Computed values

formula & symmetry & functional & result \\
\hline
hexagonal YHg$_3$ & No. 194 & r²SCAN & width of the spectral range with hyperbolic behavior 0.00 eV; metric chroma (C*) 6; perceptual lightness L* 84; CIE a* 3; CIELAB b* 5; minimum plasma energy over polarizations 5.11 eV \\
B20 nickel monosilicide & No. 198 & r²SCAN & width of the spectral range with hyperbolic behavior 0.00 eV; metric chroma (C*) 3; perceptual lightness L* 79; CIE a* 1; CIELAB b* 3; minimum plasma energy over polarizations 2.93 eV \\
cubic ZrCu$_4$Sn & No. 216 & r²SCAN & width of the spectral range with hyperbolic behavior 0.00 eV; metric chroma (C*) 7; perceptual lightness L* 86; CIE a* -1; CIELAB b* 7; minimum plasma energy over polarizations 3.88 eV \\
cubic LuPd$_2$Al & No. 225 & r²SCAN & width of the spectral range with hyperbolic behavior 0.00 eV; metric chroma (C*) 37; perceptual lightness L* 83; CIE a* -3; CIELAB b* 36; minimum plasma energy over polarizations 6.23 eV \\
orthorhombic MgHgIn & No. 44 & r²SCAN & width of the spectral range with hyperbolic behavior 0.00 eV; metric chroma (C*) 1; perceptual lightness L* 92; CIE a* -1; CIELAB b* -1; minimum plasma energy over polarizations 7.97 eV \\
tetragonal PdInSb & No. 139 & r²SCAN & width of the spectral range with hyperbolic behavior 0.00 eV; minimum plasma energy over polarizations 5.19 eV \\
orthorhombic BaNi$_2$P$_4$ & No. 71 & r²SCAN & width of the spectral range with hyperbolic behavior 0.00 eV; metric chroma (C*) 2; perceptual lightness L* 70; CIE a* 1; CIELAB b* 2; minimum plasma energy over polarizations 3.10 eV \\
monoclinic Cu$_5$Al$_4$Si & No. 12 & r²SCAN & width of the spectral range with hyperbolic behavior 0.00 eV; metric chroma (C*) 2; perceptual lightness L* 82; CIE a* -2; CIELAB b* 0.00; minimum plasma energy over polarizations 4.67 eV \\
tetragonal BaPd$_2$P$_2$ & No. 139 & r2SCAN+rVV10 & width of the spectral range with hyperbolic behavior 0.00 eV; metric chroma (C*) 4; perceptual lightness L* 68; CIE a* 4; CIELAB b* -1; minimum plasma energy over polarizations 4.30 eV \\
tetragonal YMgSn & No. 139 & r²SCAN & width of the spectral range with hyperbolic behavior 0.00 eV; metric chroma (C*) 4; perceptual lightness L* 74; CIE a* -2; CIELAB b* 3; minimum plasma energy over polarizations 2.10 eV \\
HfReSi & P-62m & r²SCAN & width of the spectral range with hyperbolic behavior 0.00 eV; metric chroma (C*) 2; perceptual lightness L* 77; CIE a* -1; CIELAB b* -1; minimum plasma energy over polarizations 1.77 eV \\
orthorhombic ThBi$_2$Te & No. 63 & r²SCAN & width of the spectral range with hyperbolic behavior 1.06 eV; metric chroma (C*) 8; perceptual lightness L* 76; CIE a* 3; CIELAB b* 8; minimum plasma energy over polarizations 0.41 eV \\